First-principles data

LuIn31Se32S16 (Cm); HSEsol; calculated Eg (with SOC): 2.26 eV; mass density: 4.25 g/cm^3; ΔE vs. competing phases: 70 meV per atom
V₅GeSi₂ (I4/mcm); r²SCAN; heat of formation: -0.5 eV per atom
NaNd3GeS7 (P63); HSE; heat of formation: -1.7 eV per atom
Ga2V3O8 (P63mc); r²SCAN; calculated energy band gap: 0.7 eV
CaHfS3 (Pnma); HSE; calculated energy band gap: 2.3 eV
Ti3PtC2 (P63/mmc), (10-11) surface; r²SCAN; specific surface energy: 2.1 J/m²
TiSn₇O₁₆ (Immm); r²SCAN; modulus of rigidity: 100 GPa; Young's modulus of elasticity: 259 GPa
BaAg5 (P6/mmm); r²SCAN; heat of formation: -0.2 eV per atom
Ca₇MgV₈O₁₆ (C2/m), (101̄) face; r²SCAN; VBM depth below vacuum: 2.5 eV
cubic TiC, (100) face; r²SCAN; adsorption energy E_ads of H at the r2SCAN level: -0.52 eV; E_ads of NH₂ (r2SCAN): 0.36 eV; r²SCAN adsorption energy difference ΔE_H − ΔE_NH₂: -0.89 eV
FeCoB (Fmmm), (113) face; r²SCAN; specific surface energy: 2.6 J/m²
AlSiCN (Pmn2₁); HSE06+D3; heat of formation: -0.9 eV per atom
NbGeSb (P4/nmm); RPA on RPBE's orbitals, for r2SCAN's lowest face; RPA surface energy: 1.23 J/m²
Mn₄Ta₂O₉ (P3̄c1); r2SCAN+U; heat of formation: -2.6 eV per atom
CaGeO₃ (C2/c), (110) face; r²SCAN; specific surface energy: 0.8 J/m²
Na₄Bi₂O₅ (P1̄), (011) face; r²SCAN; specific surface energy: 0.4 J/m²
ZrTaN (P4/nmm); r²SCAN; mass density: 10.96 g/cm^3; ΔE vs. competing phases: 34 meV per atom; atomization energy per atom: 7.39 eV per atom; DOS(EF): 0.44 per eV per atom
LiPd5Bi2 (Pmma); r²SCAN; mass density: 11.55 g/cm^3; ΔE vs. competing phases: 6 meV per atom; atomization energy per atom: 3.66 eV per atom; DOS(EF): 0.50 per eV per atom
ordered Cs₀.₅Na₀.₅Au (Pnma); r²SCAN; volume: 32 Å³ per atom
Cu2CdGeTeS3 (Cm), (010) surface; r²SCAN (remark: on (010), next to Cu); r2SCAN H₂* dissociation barrier: 0.82 eV; Ea(H₂(g) dissociative adsorption, r2SCAN): 0.756 eV; ETS for H₂ dissociation in r2SCAN: 0.76 eV
Li₁₂Pa₃IrSe₁₆ (P1); r²SCAN; mass density: 5.40 g/cm^3; ΔE vs. competing phases: 62 meV per atom; atomization energy per atom: 3.99 eV per atom
brookite (TiO₂), F interstitial (Fᵢ); the study of a defect (r2SCAN, against HSE06's band edges); defect formation energy E_f (EF at midgap, most favorable chemical potentials): 2.78 eV; interstitial incorporation energy of fluorine from its elemental phase, with the Fermi level at the centre of the band gap: 0.09 eV
ZnSbO₂Cl (P2₁/m), (100) face; r2SCAN+rVV10; semilocal EA: 4.13 eV; IE (semilocal DFT): 7.28 eV
YTi₄Co₅ (P4/mmm); r²SCAN; modulus of rigidity: 77 GPa; Young's modulus of elasticity: 194 GPa